Calculations on ZrPt$_{5}$Co$_{2}$ (No. 139) with SevenNet-l3i5 (machine-learned potential) yield a formation energy from the elements of -0.5 eV atom⁻¹.

Calculations on ordered LiNbSe$_{1.5}$S$_{0.5}$ (No. 156) with r²SCAN yield an elastic Debye temperature θ$_{D}$ of 390.9 K.

Calculations on MgYRh2Sn2 (P-3m1) (on the lattice of MgYRh2Ge2) with GGA-PBEsol yield an electronic DOS in a window of about ±0.2 eV centered on the Fermi energy of 0.412 states/eV per atom, a G$_{H}$ of 66.48 GPa, a Young's modulus (Voigt–Reuss–Hill average) of 177.1 GPa, a second-order elastic constant C$_{11}$ of 325.7 GPa, a second-order elastic constant C$_{12}$ of 154.8 GPa and a second-order elastic constant C$_{13}$ of 127.4 GPa.

With evGW0@r2SCAN, we obtain for BaAuAlF$_{6}$ (No. 149) (at 1.5 GPa) a calculated minimum direct band gap of 5.330 eV.